According to RPBE, the NaNiPt₂O₆ (001) surface (C2/m, monoclinic) (remark: relaxed again to a volume 9% larger than its try's) has a RPBE adsorption energy of O of 3.288 eV, a RPBE adsorption energy of OOH of 3.88 eV and a ΔE(*O) − ΔE(*OOH) (GGA-RPBE) of -0.59 eV.

At the RPBE level, the La₂Pt₆Al (0001) surface (P-3m1, trigonal) shows a RPBE adsorption energy of O of 1.43 eV.

At the RPBE level, the MnPtAl (0001) surface (P6₃/mmc, hexagonal) shows a RPBE adsorption energy of O of 0.532 eV.

At the RPBE level, the (10-12) surface of ZrTa2C3 (P-3m1) (slab: large) shows a RPBE adsorption energy of O of -0.053 eV.

At the RPBE level, the CeAu₅Cd (110) surface (I-4m2, tetragonal) shows a RPBE adsorption energy of O of -1.216 eV, a RPBE adsorption energy of OOH of 2.35 eV and a ΔE(*O) − ΔE(*OOH) (GGA-RPBE) of -3.57 eV.

At the RPBE level, the Fe₂Co₂Ga (01-15) surface (R-3m, rhombohedral) shows a RPBE adsorption energy of O of -0.389 eV.

According to RPBE, the CsCl-type RhAl (110) surface has a RPBE adsorption energy of O of -0.188 eV.

According to RPBE, the Zr₅Sn₃N (11-22) surface (P6₃/mcm, hexagonal) has a RPBE adsorption energy of O of -2.672 eV.

At the RPBE level, the Sr₂CuIn₃ (20-1) surface (Cm, monoclinic) (remark: relaxed again to a volume 9% larger than its try's) shows a RPBE adsorption energy of O of -0.71 eV.

According to RPBE, the (001) surface of La3V2N6 (I4/mmm) (slab: large) has a RPBE adsorption energy of O of 1.125 eV.

At the RPBE level, the (221) surface of Fe3Pd5 (Cmmm) shows a RPBE adsorption energy of O of -0.006 eV.

At the RPBE level, the Fe₆SnSi (001) surface (P4/mmm, tetragonal) (slab: large) (remark: relaxed again to a c axis 8% shorter than its try's) shows a RPBE adsorption energy of O of -0.602 eV.

According to RPBE, the Zr₃Cu₃Sn₃H₂ (30-32) surface (P-62m, hexagonal) has a RPBE adsorption energy of O of -1.15 eV.

At the RPBE level, Nb₃Al₂N (P4₁32, cubic) shows a RPBE adsorption energy of O of -2.478 eV.

At the RPBE level, the Ni₂AsTe₂ (0001) surface (P6₃/mmc, hexagonal) shows a RPBE adsorption energy of O of 2.152 eV, a RPBE adsorption energy of OOH of 4.52 eV and a ΔE(*O) − ΔE(*OOH) (GGA-RPBE) of -2.37 eV.

According to RPBE, the MoGa₂ (010) surface (Cmcm, orthorhombic) (slab: large) has a RPBE adsorption energy of O of 0.53 eV, a RPBE adsorption energy of H₂O of -0.13 eV and a ΔE(*O) − ΔE(*H₂O) (GGA-RPBE) of 0.66 eV.

According to RPBE, the (100) surface of cubic perovskite SrFeO3 (Pm-3m) has a RPBE adsorption energy of O of 2.47 eV.

At the RPBE level, the (113) surface of LiNi2Cu3 (Pmma) (slab: large) (remark: relaxed again to a volume 9% larger than its try's) shows a RPBE adsorption energy of O of -0.556 eV.

At the RPBE level, the C36 Laves phase MgNi₂ (10-10) surface shows a RPBE adsorption energy of O of -0.82 eV, a RPBE adsorption energy of CO of -1.93 eV and a ΔE(*O) − ΔE(*CO) (GGA-RPBE) of 1.10 eV.

At the RPBE level, the Ti₂Rh₆B (111) surface (Fm-3m, cubic) shows a RPBE adsorption energy of O of -0.55 eV.

At the RPBE level, the (100) surface of Yb3PbO (Pm-3m) (remark: relaxed again to a volume 9% larger than its try's) shows a RPBE adsorption energy of O of -2.77 eV, a RPBE adsorption energy of C of 1.97 eV and a RPBE adsorption energy difference E_ads(C) − E_ads(O) of 4.75 eV.

At the RPBE level, the Zr₆NiGa₂ (11-20) surface (P-62m, hexagonal) shows a RPBE adsorption energy of O of -3.357 eV.

According to RPBE, the CrFe₄ (001) surface (Fmmm, orthorhombic) has a RPBE adsorption energy of O of -0.58 eV, a RPBE adsorption energy of C of 1.49 eV and a RPBE adsorption energy difference E_ads(C) − E_ads(O) of 2.074 eV.

According to RPBE, the In₅Bi₂Te (001) surface (Cm, monoclinic) (remark: relaxed again to a volume 11% larger than its try's) has a RPBE adsorption energy of O of 0.46 eV, a RPBE adsorption energy of CO of -0.01 eV and a ΔE(*O) − ΔE(*CO) (GGA-RPBE) of 0.47 eV.

According to RPBE, the Ni₆CuZn₃ (010) surface (P2₁/m, monoclinic) has a RPBE adsorption energy of O of 0.119 eV, a RPBE adsorption energy of OOH of 3.51 eV and a ΔE(*O) − ΔE(*OOH) (GGA-RPBE) of -3.39 eV.

At the RPBE level, Sr₂Pt₅Cu₅ (Cmmm, orthorhombic) (slab: large) (remark: −0.82 eV on another face) shows a RPBE adsorption energy of O of -0.53 eV.

At the RPBE level, the Ni₂FeO₄ (310) surface (Fd-3m, cubic) shows a RPBE adsorption energy of O of 1.83 eV, a RPBE adsorption energy of Cl of -0.41 eV and a RPBE adsorption energy difference E_ads(O) − E_ads(Cl) of 2.25 eV.

According to RPBE, the (010) surface of Sr2FeIrO6 (P-1) has a RPBE adsorption energy of O of 1.287 eV.

At the RPBE level, the (011) surface of orthorhombic Fe3B (Pnma) shows a RPBE adsorption energy of O of -0.57 eV, a RPBE adsorption energy of C of 1.47 eV and a RPBE adsorption energy difference E_ads(C) − E_ads(O) of 2.037 eV.

According to RPBE, C15 HfMo₂ has a RPBE adsorption energy of O of -2.94 eV, a RPBE adsorption energy of C of 0.45 eV and a RPBE adsorption energy difference E_ads(C) − E_ads(O) of 3.39 eV.

According to RPBE, the Gd₃Co₄Ge₄ (110) surface (I-43m, cubic) has a RPBE adsorption energy of O of -2.287 eV.

At the RPBE level, the Fe₇Pt (110) surface (Im-3m, cubic) shows a RPBE adsorption energy of O of -0.77 eV, a RPBE adsorption energy of C of 1.29 eV and a RPBE adsorption energy difference E_ads(C) − E_ads(O) of 2.055 eV.